First-principles data

- reaction Cu(acac)2(g) + 1/2 (CH3)2NNH2(g) → Cu(s) + 4/3 Hacac(g) + 2/3 CH3CCH(g) + 2/3 CH2CO(g) + 1/2 CH2NH(g) + 1/2 HCN(g) + 2/3 H2O(g), Hacac: acetylacetone (enol), acac: acetylacetonate: rev-vdW-DF2 (remark: this method missed its lab check, putting depositions too far uphill) ZPE-uncorrected reaction energy (electronic energies only) 2.11 eV, reaction Gibbs energy at 200 °C with all gaseous species at partial pressures of 1 bar -0.43 eV, reaction Gibbs energy at 300 °C with all gaseous species at partial pressures of 1 bar -0.89 eV, reaction Gibbs energy at 400 °C with all gaseous species at partial pressures of 1 bar -1.36 eV
- reaction TiI4(g) + 3/2 Si3H8(g) → TiSi2(s) + SiI4(g) + 3 H2(g) + 3/2 SiH4(g): RPBE//rev-vdW-DF2 (remark: this method missed its lab check, putting depositions too far uphill) ZPE-uncorrected reaction energy (electronic energies only) 0.18 eV, reaction Gibbs energy at 200 °C with all gaseous species at partial pressures of 1 bar -1.15 eV, reaction Gibbs energy at 300 °C with all gaseous species at partial pressures of 1 bar -1.40 eV, reaction Gibbs energy at 400 °C with all gaseous species at partial pressures of 1 bar -1.64 eV